Simulation summary

a shorted capacitor of wurtzite Al0.67Sc0.33N (0001) between N-ended HfN(111) electrodes, 8 cation planes thick, ordered alloy with zigzag chains of the rarer cation, rock-salt HfN strained to fit the film, abrupt single-domain model; r2SCAN+rVV10 (remark: the same calculation in HSE06 missed its lab check; an electrode reconstructed); electron barrier (interface that the polarization points away from): 1.91 eV; electron barrier (interface that the polarization points toward): 1.08 eV; hole barrier (interface that the polarization points away from): 1.22 eV; hole barrier (interface that the polarization points toward): 2.05 eV
a shorted capacitor of wurtzite ZnO (0001) between Si-ended NiSi2(111) electrodes, 8 cation planes thick, fluorite-type NiSi2 strained to fit the film, abrupt single-domain model; PBEsol on r2SCAN+rVV10 geometries (remark: the same calculation in HSE06 missed its lab check; carriers spilled into the film in r2SCAN+rVV10, so barriers and fields reflect a pinned band edge, not the interface); electron barrier (interface that the polarization points away from): -0.74 eV; electron barrier (interface that the polarization points toward): -0.25 eV; hole barrier (interface that the polarization points away from): 1.45 eV; hole barrier (interface that the polarization points toward): 0.96 eV
T-phase (P4mm) PbTiO3 (001) layer between two grounded Pt (001) contacts, 9 cation planes thick, ending in PbO, fcc Pt strained to fit the film, abrupt single-domain model; PBEsol with a finer k-mesh on r2SCAN+rVV10 geometries (remark: the same calculation in HSE06 missed its lab check; the film is so thin that its interfaces distort its middle); electron barrier (interface that the polarization points away from): 1.08 eV; electron barrier (interface that the polarization points toward): 0.82 eV; hole barrier (interface that the polarization points away from): 0.59 eV; hole barrier (interface that the polarization points toward): 0.85 eV
short-circuited VN(111)/ZrO2(111)/VN(111) capacitor with a ferroelectric Pca2_1 film and N-terminated electrodes, 6-cation-layer film, NaCl-type VN coherently strained to it, single domain, atomically abrupt interfaces, cubic fluorite as the polarization reference; PBEsol on r2SCAN+rVV10 geometries (remark: the same calculation in HSE06 missed its lab check; the electrode is strained by up to 6.5%; an electrode reconstructed); electron barrier (interface that the polarization points away from): 0.91 eV; electron barrier (interface that the polarization points toward): 1.24 eV; hole barrier (interface that the polarization points away from): 2.92 eV; hole barrier (interface that the polarization points toward): 2.60 eV
short-circuited SrRuO3/BaTiO3/SrRuO3 (001) capacitor with a tetragonal P4mm film and RuO2-terminated electrodes, thickness 21 cation planes, terminated by BaO, SrRuO3 in the cubic perovskite structure strained to match the ferroelectric, abrupt junctions, single-domain state; spin-polarized r2SCAN+rVV10 on geometries relaxed without spin (remark: the same calculation in HSE06 missed its lab check; sensitive to spin; a band edge is near the Fermi level in r2SCAN+rVV10, so carriers may spill into the film); electron barrier (interface that the polarization points away from): 0.98 eV; electron barrier (interface that the polarization points toward): 0.19 eV; hole barrier (interface that the polarization points away from): 1.23 eV; hole barrier (interface that the polarization points toward): 2.02 eV
wurtzite AlN(0001) film sandwiched between Ti-terminated TiN(111) electrodes under short-circuit conditions, single-domain slab with 16 cation planes, TiN in the NaCl structure strained to fit it, atomically abrupt interfaces; spin-polarized r2SCAN+rVV10 on geometries relaxed without spin (remark: the same calculation in HSE06 missed its lab check; sensitive to spin); electron barrier (interface that the polarization points away from): 2.32 eV; electron barrier (interface that the polarization points toward): 2.52 eV; hole barrier (interface that the polarization points away from): 2.61 eV; hole barrier (interface that the polarization points toward): 2.41 eV
(001) slab of ZrO2 in the monoclinic P21/c phase between shorted Mo(110) capacitor plates, 8 cation planes thick, clamped to the polar phase's lattice, twofold axis a along the polar phase's long axis, bcc Mo strained to fit the film, abrupt single-domain model; TASK on r2SCAN+rVV10 geometries (remark: the same calculation in HSE06 missed its lab check); electron barrier (mean of both interfaces): 1.25 eV; hole barrier (mean of both interfaces): 3.70 eV
a shorted capacitor of polar (Pca21) HfO2 (001) between O-ended IrO2(100) electrodes, 8 cation planes thick, rutile IrO2 strained to fit the film, abrupt single-domain model, polarization counted from cubic fluorite; r2SCAN+rVV10 (remark: the same calculation in HSE06 missed its lab check; the electrode is strained by up to 5.1%; the film became distorted at an interface); electron barrier (interface that the polarization points away from): 3.97 eV; electron barrier (interface that the polarization points toward): 2.04 eV; hole barrier (interface that the polarization points away from): 0.97 eV; hole barrier (interface that the polarization points toward): 2.90 eV
short-circuited capacitor of tetragonal P4mm BaTiO3(001) with Co-terminated CoAl(001) electrodes, 17 cation layers, TiO2-terminated, CsCl-type CoAl strained to match the film, abrupt interfaces, single domain; HSE06 band edges on the r2SCAN+rVV10 line-up (remark: this method missed its lab check; carriers spilled into the film in r2SCAN+rVV10, so barriers and fields reflect a pinned band edge, not the interface); electron barrier (interface that the polarization points away from): 0.93 eV; electron barrier (interface that the polarization points toward): 0.34 eV; hole barrier (interface that the polarization points away from): 2.39 eV; hole barrier (interface that the polarization points toward): 2.98 eV
a shorted capacitor of wurtzite GaN (0001) between Ta-ended TaN(111) electrodes, 8 cation planes thick, rock-salt TaN strained to fit the film, single domain; PBEsol on r2SCAN+rVV10 geometries (remark: the same calculation in HSE06 missed its lab check; an interface reacted; a band edge is near the Fermi level in r2SCAN+rVV10, so carriers may spill into the film; in GaN, electron barriers came out too high and hole barriers too low); electron barrier (interface that the polarization points away from): 0.36 eV; electron barrier (interface that the polarization points toward): -0.11 eV; hole barrier (interface that the polarization points away from): 1.58 eV; hole barrier (interface that the polarization points toward): 2.05 eV
short-circuited CoSi2(001)/ZrO2(001)/CoSi2(001) capacitor with a ferroelectric Pca2_1 film and Si-terminated electrodes, monodomain ferroelectric 8 cation layers thick, CoSi2 (CaF2 structure) constrained to its in-plane lattice, abrupt interfaces, polarization with respect to Fm-3m fluorite; self-consistent HSE06 on r2SCAN+rVV10 geometries (remark: the same calculation in HSE06 missed its lab check; a hybrid is unreliable in the metal); electron barrier (interface that the polarization points away from): 1.76 eV; electron barrier (interface that the polarization points toward): 1.76 eV; hole barrier (interface that the polarization points away from): 3.75 eV; hole barrier (interface that the polarization points toward): 3.75 eV
T-phase (P4mm) BaTiO3 (001) layer between two grounded Al (001) contacts, 17 cation planes thick, ending in TiO2, fcc Al strained to fit the film, abrupt single-domain model; r2SCAN+rVV10 (remark: the same calculation in HSE06 missed its lab check; carriers spilled into the film in r2SCAN+rVV10, so barriers and fields reflect a pinned band edge, not the interface); electron barrier (interface that the polarization points away from): -0.22 eV; electron barrier (interface that the polarization points toward): -0.21 eV; hole barrier (interface that the polarization points away from): 2.43 eV; hole barrier (interface that the polarization points toward): 2.42 eV
VN(001)/P4mm-BaTiO3(001)/VN(001) capacitor under short-circuit boundary conditions, 17 cation planes thick, ending in TiO2, rock-salt VN strained to fit the film, abrupt single-domain model; LDA on r2SCAN+rVV10 geometries (remark: the same calculation in HSE06 missed its lab check; carriers spilled into the film in r2SCAN+rVV10, so barriers and fields reflect a pinned band edge, not the interface); electron barrier (interface that the polarization points away from): -0.13 eV; electron barrier (interface that the polarization points toward): -0.24 eV; hole barrier (interface that the polarization points away from): 1.90 eV; hole barrier (interface that the polarization points toward): 2.01 eV
ferroelectric Pca2_1 Hf0.5Zr0.5O2(001) film sandwiched between N-terminated WN(0001) electrodes under short-circuit conditions, 8 cation layers, ordered cation arrangement, NiAs-type WN pseudomorphic to the film, single ferroelectric domain, abrupt junctions, P relative to centrosymmetric cubic fluorite; self-consistent HSE06 on r2SCAN+rVV10 geometries (remark: the same calculation in HSE06 missed its lab check; the electrode is strained by up to 7.2%; the relaxation didn't fully converge; an electrode reconstructed; a hybrid is unreliable in the metal); electron barrier (interface that the polarization points away from): 1.67 eV; electron barrier (interface that the polarization points toward): 3.39 eV; hole barrier (interface that the polarization points away from): 4.13 eV; hole barrier (interface that the polarization points toward): 2.42 eV
a shorted capacitor of wurtzite Al0.67Sc0.33N (0001) between Zr-ended ZrB2(0001) electrodes, 8 cation planes thick, ordered alloy with zigzag chains of the rarer cation, AlB2-type ZrB2 strained to fit the film, abrupt single-domain model; PBEsol in Quantum ESPRESSO on r2SCAN+rVV10 geometries (remark: the same calculation in HSE06 missed its lab check; carriers spilled into the film in r2SCAN+rVV10, so barriers and fields reflect a pinned band edge, not the interface); electron barrier (interface that the polarization points away from): -0.37 eV; electron barrier (interface that the polarization points toward): 0.97 eV; hole barrier (interface that the polarization points away from): 3.32 eV; hole barrier (interface that the polarization points toward): 1.98 eV
wurtzite AlN(0001) film sandwiched between O-terminated RuO2(101) electrodes under short-circuit conditions, tFE = 8 cation layers, rutile RuO2 strained to the FE lattice, monodomain; PBEsol on r2SCAN+rVV10 geometries (remark: the same calculation in HSE06 missed its lab check; an electrode reconstructed; an interface reacted); electron barrier (interface that the polarization points away from): 3.50 eV; electron barrier (interface that the polarization points toward): 2.28 eV; hole barrier (interface that the polarization points away from): 0.68 eV; hole barrier (interface that the polarization points toward): 1.90 eV
a shorted capacitor of wurtzite AlN (0001) between SrO-ended SrVO3(001) electrodes, 8 cation planes thick, cubic perovskite SrVO3 strained to fit the film, single domain; spin-polarized r2SCAN+rVV10 on geometries relaxed without spin (remark: the same calculation in HSE06 missed its lab check; an electrode reconstructed; an interface reacted; sensitive to spin; a band edge is near the Fermi level in r2SCAN+rVV10, so carriers may spill into the film); electron barrier (interface that the polarization points away from): 4.59 eV; electron barrier (interface that the polarization points toward): -0.03 eV; hole barrier (interface that the polarization points away from): 0.18 eV; hole barrier (interface that the polarization points toward): 4.80 eV
ferroelectric o-phase (Pca21) Hf0.5Zr0.5O2 (001) layer between two grounded W (110) contacts, 8 cation planes thick, ordered alloy, bcc W strained to fit the film, abrupt single-domain model, polarization counted from cubic fluorite, with W in place of all the outermost cations and 1 O added for each outermost cation at its top interface, polarized away from the top interface; r2SCAN+rVV10 (remark: the same calculation in HSE06 missed its lab check; the film became distorted at an interface); electron barrier (interface that the polarization points away from): 2.30 eV; electron barrier (interface that the polarization points toward): 2.02 eV; hole barrier (interface that the polarization points away from): 2.35 eV; hole barrier (interface that the polarization points toward): 2.62 eV
wurtzite-phase GaN (0001) layer between two grounded Ru (0001) contacts, 8 cation planes thick, hcp Ru strained to fit the film, abrupt single-domain model; LDA on r2SCAN+rVV10 geometries (remark: the same calculation in HSE06 missed its lab check; in GaN, electron barriers came out too high and hole barriers too low); electron barrier (interface that the polarization points away from): 0.77 eV; electron barrier (interface that the polarization points toward): 1.30 eV; hole barrier (interface that the polarization points away from): 1.18 eV; hole barrier (interface that the polarization points toward): 0.65 eV
(0001)-oriented wurtzite Zn0.67Mg0.33O between shorted (111)-oriented aluminum electrodes, 8 cation planes thick, ordered alloy with zigzag chains of the rarer cation, fcc Al strained to fit the film, single domain; PBEsol on r2SCAN+rVV10 geometries (remark: the same calculation in HSE06 missed its lab check; an electrode reconstructed; an interface reacted; carriers spilled into the film in r2SCAN+rVV10, so barriers and fields reflect a pinned band edge, not the interface); electron barrier (interface that the polarization points away from): -0.46 eV; electron barrier (interface that the polarization points toward): -0.51 eV; hole barrier (interface that the polarization points away from): 2.08 eV; hole barrier (interface that the polarization points toward): 2.13 eV
ferroelectric Pca2_1 ZrO2(001) film sandwiched between Ti-terminated TiN(111) electrodes under short-circuit conditions, 6-cation-layer film, NaCl-type TiN coherently strained to it, single domain, atomically abrupt interfaces, cubic fluorite as the polarization reference; PBEsol on r2SCAN+rVV10 geometries (remark: the same calculation in HSE06 missed its lab check; the film is so thin that its interfaces distort its middle); electron barrier (interface that the polarization points away from): 0.53 eV; electron barrier (interface that the polarization points toward): 0.30 eV; hole barrier (interface that the polarization points away from): 3.25 eV; hole barrier (interface that the polarization points toward): 3.48 eV
a shorted capacitor of tetragonal (P4mm) BaTiO3 (001) between TiN(001) electrodes, 17 cation planes thick, ending in TiO2, rock-salt TiN strained to fit the film, abrupt single-domain model; HSE06 band edges on the r2SCAN+rVV10 line-up (remark: this method missed its lab check; the electrode is strained by up to 6.1%; carriers spilled into the film in r2SCAN+rVV10, so barriers and fields reflect a pinned band edge, not the interface); electron barrier (interface that the polarization points away from): 0.33 eV; electron barrier (interface that the polarization points toward): 0.14 eV; hole barrier (interface that the polarization points away from): 3.00 eV; hole barrier (interface that the polarization points toward): 3.18 eV
a shorted capacitor of wurtzite Ga0.67Sc0.33N (0001) between N-ended TiN(111) electrodes, 8 cation planes thick, ordered alloy with zigzag chains of the rarer cation, rock-salt TiN strained to fit the film, abrupt single-domain model; RPBE on r2SCAN+rVV10 geometries (remark: the same calculation in HSE06 missed its lab check); electron barrier (interface that the polarization points away from): 2.61 eV; electron barrier (interface that the polarization points toward): 2.04 eV; hole barrier (interface that the polarization points away from): 0.53 eV; hole barrier (interface that the polarization points toward): 1.10 eV
(0001)-oriented wurtzite AlN between shorted (111)-oriented copper electrodes, thickness = 8 cation planes, misfit strain applied to the fcc Cu electrodes, abrupt interfaces and a single domain assumed; LDA on r2SCAN+rVV10 geometries (remark: the same calculation in HSE06 missed its lab check); electron barrier (interface that the polarization points away from): 2.81 eV; electron barrier (interface that the polarization points toward): 2.40 eV; hole barrier (interface that the polarization points away from): 1.50 eV; hole barrier (interface that the polarization points toward): 1.91 eV